Computed values

Crystal; Space group; Case; Method; γ_surf [J/m^2]
In1 Rh15 Y16; Fm-3m; (111) facet; DFT-r2SCAN; 1.38
Ag8 Bi1 Cd16 Ga7 S32; Cm; (120) facet; DFT-r2SCAN; 0.41
Hf3 Ni5; Cmcm; (011) facet, no spin; DFT-r2SCAN; 2.24
Pd6 Se1; Pnma; (010) facet; r2SCAN+rVV10; 1.27
Ni1 Sn2 Zr6; P-62m; (10-10) facet, no spin; DFT-r2SCAN; 1.78
Al1 Hf2 Os3; R-3m; (10-17) facet; DFT-r2SCAN; 2.46
Ag2 In2 S5 Zn1; Cm; (312) facet; r2SCAN+rVV10; 0.59
Ru1 Sb2 Zr5; Pbcn; (100) facet; DFT-PBEsol; 1.35
Al2 Mo1; P6_222; (0001) facet; DFT-r2SCAN; 1.87
full-Heusler Co2TiSn; -; (111) facet; DFT-r2SCAN; 2.56
B1 Ni1 Rh2 Y1; P4/mmm; (111) facet, no spin; DFT-r2SCAN; 2.13
verbeekite (palladium diselenide); -; (31-1) facet; DFT-r2SCAN; 0.61
V5Si3; I4/mcm; (301) surface; DFT-r2SCAN; 2.73
AlB2-type ThAl2; -; (0001) facet; DFT-r2SCAN; 1.71
Ag1 Au8; I4/mmm; (301) facet; DFT-r2SCAN; 0.88
Bi4 Sc5 Se1; I4/mmm; (001) facet; r2SCAN+rVV10; 0.58